Computed values

bilayer of WSiGeN4 (N-Ge-N-W-N-Si-N from the bottom) on WSi2N4 midway between AbBcBbA BaAcAaB and AbBcBbA CbBaBbC stacking, sites labeled bottom to top, uppercase for anions and lowercase for cations, strained to the same lattice parameter by optB86b-vdW (remark: not checked against measurements) → energy relative to AbBcBbA BaAcAaB stacking 30.74 meV per unit cell, interlayer spacing between the facing atomic planes 3.027 Å, electrostatic potential step (vacuum above minus below) 547.1 mV
a-InGaZnO (In:Ga:Zn = 3:1:2), O atom (bonded to 1 In, 1 Ga and 2 Zn; 2.91 Å from the defect) at an O vacancy (charge +2; the missing O was bonded to 2 In, 1 Ga and 1 Zn; nearest metals In at 2.0 Å, Ga at 2.1 Å, In at 2.6 Å, Zn at 2.8 Å and Zn at 3.2 Å) by r2SCAN (remark: such values missed their lab check; a learned potential made the glass; includes a lasting rearrangement of the glass) → quadrupole coupling C_Q of ¹⁷O 3.58 MHz, field-gradient asymmetry η 0.42
GaN:Ti (P63mc, [Ti] = 2.7×10²¹ cm⁻³, 6.25% of Ga sites), periodic charge-neutral dopants, lattice of the undoped crystal from r2SCAN, site point group m, no spin-orbit coupling by TASK on r2SCAN geometries (remark: not checked against measurements; another form is close in energy, and other methods may prefer it; dopant states pin the Fermi level, so the carrier count is an estimate) → share of the conduction band edge on Ti 0.8 %, spin splitting of the conduction band edge (minority minus majority) 0.032 eV
vacancy-compensated Ca-doped zinc-blende GaN (18.8% of cation sites substituted, 6.25% of N sites vacant), unstressed, disorder represented by a single Ga₃₉Ca₉N₄₅ quasirandom cell by LDA (remark: not checked against measurements) → lattice constant a 4.574 Å
aqueous-phase Si-H oxidation of SiH₃-H by H₂O₂ with HF, 3 extra explicit H2O, preassociated etchant at 1 mol/L, concerted oxidation by r2SCAN-D4/SMD//B3LYP-D4 (remark: this method missed its lab check) → Gibbs energy of the reactant complex relative to the separated reactants (25 °C) 24.9 kJ/mol, Gibbs energy of the transition state relative to the separated reactants (Si-O forms, H-O forms, Si-H breaks, O-O breaks and 4 H transfers, 25 °C) 98.9 kJ/mol, Gibbs energy of the product complex relative to the separated reactants (25 °C) -402.6 kJ/mol
HfZrO₄ (Pc, #7), Ag_Hf center, spin magnetic moments of 2 and 1 μB in charge states +1 and 0, respectively, metastable in charge state 0 by DD-r2SCAN (remark: the same atoms are lower as another defect; the host itself traps this carrier about as well) → transition level above valence band (+1/0) 0.98 eV, transition level below conduction band (+1/0) 5.35 eV
reaction Co(EtCp)2* → Co(EtCp)* + (EtCp)* on Si-terminated CoSi2(111) precovered with 5.4 Cl per nm², cell cross-section 1.49 nm^2 by rev-vdW-DF2 (remark: this method missed its lab check on clean surfaces' barriers; includes a transfer of charge that depends on the cell, and is probably overstated; the saddle has no imaginary mode on a rigid slab; DFT didn't follow the whole path; the saddle is mainly another motion than the bond's breaking) → activation barrier from the adsorbed reactant 2.51 eV
β-Si₃N₄(0001) surface with 6.0 NH₂/nm² and 6.0 NH/nm², reaction N-H* + N-Si(NH2)3* → (N)2Si(NH2)2* + NH3 (condensation; following N-H* + SiCl4 → N-SiCl3* + HCl and then N-SiCl3* + NH3 → N-SiCl2(NH2)* + HCl and then N-SiCl2(NH2)* + NH3 → N-SiCl(NH2)2* + HCl and then N-SiCl(NH2)2* + NH3 → N-Si(NH2)3* + HCl; the grafted Si is bonded to one NH of the surface), slab area 1.50 nm² per cell by r2SCAN+rVV10 (remark: not checked against measurements) → reaction energy (to the separated products) 0.57 eV
N on O's site near the interface of amorphous HfO2 on amorphous In3GaZn2O8, 0.5 Å into the amorphous HfO2 from interface 1, at a site bonded to 2 Hf + 1 In + 1 Zn by TASK (remark: one site in one model; a metastable level in HSE06; the same calculation in HSE06 missed its lab check) → transition level above valence band of amorphous In3GaZn2O8 (0/-1) 0.11 eV
non-crystalline In-Zn oxide of metal composition In:Zn = 5:1, O atom (neighbours In at 2.18 Å (which has 6 O), In at 2.25 Å (6 O), In at 2.25 Å (7 O), In at 2.28 Å (6 O)), defect-free, melt-quenched sample 6, broadened by 1 eV, energy scale aligned to the experimental peak of ZnO by r2SCAN with half a core hole (remark: such values missed their lab check; a learned potential made the glass) → onset of the O K-edge absorption (where the cross-section reaches 0.25 Mb) 531.36 eV, centroid of the O K-edge absorption (over 528 to 548 eV) 538.40 eV, peak energy of the O K-edge absorption (1st of 3 peaks) 533.1 eV, peak energy of the O K-edge absorption (2nd of 3 peaks) 538.3 eV, peak energy of the O K-edge absorption (3rd of 3 peaks) 543.1 eV
rhombohedral perovskite LaAlO₃, Sr_La–Hᵢ pair, charge 0, C1 symmetry, local vibrational mode: the 2nd highest of 3, a bend or wag of H across its bond to O by PBEsol at r2SCAN's lattice → harmonic wavenumber 1156 cm-1
amorphous In-Zn oxide (In:Zn = 1:3), O atom (bonded to 2 In and 2 Zn; 2.71 Å from the defect) at an O vacancy holding one H (charge +1; as H on metal; the missing O was bonded to 1 In and 3 Zn; nearest metals In at 1.8 Å, Zn at 2.1 Å, Zn at 2.2 Å, Zn at 2.2 Å and In at 3.3 Å) by r2SCAN (remark: such values missed their lab check; a learned potential made the glass) → quadrupole coupling C_Q of ¹⁷O -2.30 MHz, field-gradient asymmetry η 0.71
the reaction CH3CH(CH3)OH* → CH3CH(CH2)OH* + H* on Mo(110) precovered with 2.3 (Cp) per nm², 1.75 nm² cell by harmonic transition-state theory on optB88-vdW//rev-vdW-DF2 (remark: the same calculation in rev-vdW-DF2 missed its lab check on clean surfaces' barriers; any barrier to entering the layer is left out; may be too fast, as any rise to the separated fragments isn't counted) → log10 of the reaction probability per collision from the gas (300 °C, if the layer doesn't block it) -3.0
hydroxylated (1̄11) surface of monoclinic ZrO₂ with 4.5 bridging OH groups per nm², F atom (bonded to W; one of 3 alike) of intact adsorbed WF6, coverage 0.75 × 10¹⁴ cm⁻² by r2SCAN ΔSCF on r2SCAN+rVV10 geometries (remark: its lab check passed, but had no case like this; a bond of the surface opens; less sure, as electrons probably drifted into a level that the hole pulls down) → core-level F 1s binding energy (from the vacuum level of the adsorbate-free surface, calibrated to one measured line) 689.89 eV
a-InGaZnO (In:Ga:Zn = 1:4:1), O atom (of a hydroxyl; neighbours Zn at 2.01 Å (which has 4 O), Ga at 2.01 Å (5 O); H at 0.966 Å; 0.97 Å from the defect) at interstitial H (charge +1; as a hydroxyl; nearest metals Ga at 2.4 Å, Ga at 2.4 Å, Zn at 2.4 Å, Ga at 2.8 Å and Zn at 3.1 Å), broadening = 1 eV, energy calibrated to expt. ZnO peak by r2SCAN with half a core hole (remark: such values missed their lab check; a learned potential made the glass) → onset of the O K-edge absorption (where the cross-section reaches 0.25 Mb) 533.63 eV, centroid of the O K-edge absorption (over 528 to 548 eV) 540.17 eV, peak energy of the O K-edge absorption (1st of 3 peaks) 536.2 eV, peak energy of the O K-edge absorption (2nd of 3 peaks) 538.5 eV, peak energy of the O K-edge absorption (3rd of 3 peaks) 544.1 eV
hafnon (HfSiO₄), Ag_Si center by HSE06 → distance from the Ag atom to its nearest neighbour, O (charge -3) 1.98 Å, displacement of the Ag atom from the lattice site (charge -3) 0.86 Å
zinc-blende-structure ZnS(110) with one H₂S on each top Zn, two intact for every one split into SH and H, reaction S-H* + Ti(NMe2)4 → S-Ti(NMe2)3* + HNMe2 (first ligand exchange), periodic surface cell, 1.22 nm² by r2SCAN+rVV10 (remark: the reference surface relaxed to a lower form) → zero-point correction to the adsorption energy before reaction -0.01 eV, zero-point correction to the reaction energy (from the separated reactants to the separated products) 0.12 eV
AlAs, Ga_Al–V_Al pair, most stable configuration on the diffusion path by HSE06 (remark: a rival form or path lies close; not checked against measurements) → isotropic principal value of the elastic dipole (positive if it expands the crystal) (charge -3, Fermi level at the valence band top) -4.4 eV
one He atom on free-standing monolayer 1H-MoS2 with a hole of one ring (three Mo and three S columns) by HSE06-D3(BJ) on r2SCAN+rVV10 geometries (remark: r2SCAN+rVV10 missed its lab check on the few such cases measured; the empty sheet may be in a higher spin state; partly strain, at r2SCAN+rVV10's lattice constant; this method shows no barrier at that structure) → barrier to pass through the sheet from its physisorption well -0.012 eV
cubic zinc-blende AlN with 4.17% of the cations substituted by B and 4.17% by Lu, unstressed, disorder represented by a single Al₄₄B₂Lu₂N₄₈ quasirandom cell by PBEsol (remark: not checked against measurements) → energy relative to the wurtzite phase 50.3 meV per formula unit
a 5-atom Co cluster on α-cristobalite SiO2(101) with 4.9 Cl per nm², lowest form found, unreacted with the surface by rev-vdW-DF2 (remark: the same calculation in r2SCAN+rVV10 missed its lab check; rests on an intact structure that is metastable against reacting with the surface; a cluster changed between flat and heaped in this method; the flat form may be barely stable, or a saddle; the heaped form may be barely stable, or a saddle) → energy per atom relative to the bulk metal 2.58 eV, binding energy per atom against free atoms (positive if bound) 2.59 eV, energy to split into adsorbed clusters of 3 and 2 atoms 3.49 eV
glassy In₂O₃, In atom (neighbours O at 2.10, 2.14, 2.18, 2.27, 2.32 and 2.39 Å; nearest metal In at 3.15 Å; 2.4 Å from the defect) at interstitial H (charge +1; as a hydroxyl; nearest metals In at 2.4 Å, In at 2.7 Å, In at 2.8 Å, In at 2.9 Å and In at 3.7 Å) by r2SCAN (remark: such values missed their lab check, which had only other elements; a learned potential made the glass) → quadrupole coupling C_Q of ¹¹⁵In -212 MHz, field-gradient asymmetry η 0.42
non-crystalline Ga-Zn oxide of metal composition Ga:Zn = 1:2, O atom (neighbours Zn at 1.91 Å (which has 4 O), Zn at 1.96 Å (3 O), Zn at 2.00 Å (4 O), Zn at 2.14 Å (4 O); 2.91 Å from the defect) at an O vacancy (charge +2; the missing O was bonded to 3 Zn; nearest metals Zn at 1.8 Å, Zn at 1.9 Å, Ga at 3.0 Å, Ga at 3.1 Å and Ga at 3.2 Å), broadening = 1 eV, energy calibrated to expt. ZnO peak by r2SCAN with half a core hole (remark: not checked against measurements; a learned potential made the glass; includes a lasting rearrangement of the glass) → peak cross-section of the O K-edge absorption (1st of 3 peaks) 1.46 Mb, peak cross-section of the O K-edge absorption (2nd of 3 peaks) 0.70 Mb, peak cross-section of the O K-edge absorption (3rd of 3 peaks) 0.64 Mb
Si-Si bond scission of SiH₃-SiH₃ by water in aqueous solution (silicon cluster model), associative mechanism, in pure water, 4 extra water molecules treated explicitly by PBE0-D3(BJ)/SMD//B3LYP-D4 (remark: this method missed its lab check) → Gibbs energy of the reactant complex relative to the separated reactants (25 °C) 22.8 kJ/mol, Gibbs energy of the first intermediate relative to the separated reactants (adduct, 25 °C) 110.6 kJ/mol, Gibbs energy of the second transition state relative to the separated reactants (Si-Si breaks, 25 °C) 123.1 kJ/mol, Gibbs energy of the second intermediate relative to the separated reactants (with the bond broken and a new group on the center, 25 °C) 106.6 kJ/mol, Gibbs energy of the third transition state relative to the separated reactants (2 H transfers, 25 °C) 106.9 kJ/mol, Gibbs energy of the product complex relative to the separated reactants (25 °C) -34.9 kJ/mol
the aqueous equilibrium [Mo(H2O)6]³⁺ + C2O4²⁻ ⇌ [Mo(C2O4)(H2O)4]⁺ + 2 H2O, ligand, in any protonation state: oxalate by PBE0-D3(BJ)/SMD//B3LYP-D4 with 12 explicit outer waters (remark: the same calculation in ωB97M-V/SMD missed its lab check; the method's mean absolute error on like measurements is 3.3 log units) → log10 of the binding constant at 25 °C 12.9
germanium dangling bond with two Si back-bonds and one Ge back-bond near the SiO₂/Si₀.₅Ge₀.₅(001) interface, Si₀.₅Ge₀.₅ relaxed, 0.5 Å into the Si0.5Ge0.5 from interface 2, total charge 0, reaction: Ge• + NH3 → Ge-NH2 + H by r2SCAN + harmonic transition-state theory (remark: one path at one site in one model; the bonds that change differ from those named; the released atom ends up bonded, not free; only H's modes are counted; no tunnelling; not checked against measurements) → kinetic isotope effect on the reverse rate, hydrogen over deuterium (at 125 °C) 2.1, kinetic isotope effect on the reverse rate, hydrogen over deuterium (at 400 °C) 1.7
gaseous SiCl2(OH2), name: aquadichlorosilicon by binary-encounter-Bethe (BEB) theory on G0W0 levels//ωB97X-D3(BJ) (remark: not checked against measurements) → electron-impact ionization rate coefficient (Maxwellian electrons, kT = 2 eV) 4.1e-16 m³/s, electron-impact ionization rate coefficient (Maxwellian electrons, kT = 3 eV) 3.2e-15 m³/s, electron-impact ionization rate coefficient (Maxwellian electrons, kT = 5 eV) 2e-14 m³/s, electron-impact ionization rate coefficient (Maxwellian electrons, kT = 10 eV) 9.7e-14 m³/s
single Au adatom on single-layer WSe₂ with its in-plane lattice constant expanded by 1.5% in both directions by r2SCAN+rVV10 → distance to the nearest Se atom (at the easiest hop's saddle) 2.47 Å, height above the clean surface's outermost atom (at the easiest hop's saddle) 2.37 Å, Bader charge (at the easiest hop's saddle) -0.16 e, magnitude of its Hirshfeld spin moment (at the easiest hop's saddle) 0.66 μB
amorphous In-Ga oxide (In:Ga = 1:5), O atom (neighbours Ga at 1.82 Å (which has 4 O), Ga at 1.97 Å (4 O), In at 2.10 Å (5 O); 2.28 Å from the defect) at an O vacancy (charge +2; the missing O was bonded to 1 In and 2 Ga; nearest metals Ga at 2.2 Å, In at 2.3 Å, Ga at 2.7 Å, Ga at 2.9 Å and Ga at 3.3 Å) by r2SCAN ΔSCF (remark: not checked against measurements; a learned potential made the glass; without the cell's charged background, about 0.2 eV higher per unit of positive charge) → core-level O 1s binding-energy shift (relative to its element's mean in the defect-free film) 0.71 eV
coherent, periodic multilayer of rock-salt-type MgO and ZnO with layers parallel to (110), 3 and 1 cation planes in turn, stress-free, space group Pmmm by r2SCAN+rVV10 (remark: not checked against measurements) → effective coordination number of Zn 6, largest displacement of Zn from its ideal site 0.00 Å, largest displacement of O from its ideal site 0.04 Å
zinc-blende GaAs (F-43m), As on Ga's site next to a vacancy of Ga, net spin 1 μB at charge 0 and 0 μB at charge -1 by HISS (remark: such values missed their lab check) → emission width at 0 K (electron capture at charge 0) 0.18 eV
V_O near the a-La₂O₃/a-SiO₂ interface, a-SiO₂ side, 3.3 Å from interface 2, site with 2 Si nearest neighbors, Fermi level at the valence band maximum of a-La₂O₃, O₂ molecule reference by HSE06 (remark: one site in one model; not checked against measurements) → formation energy (charge +1) 4.39 eV, formation energy (charge 0) 5.02 eV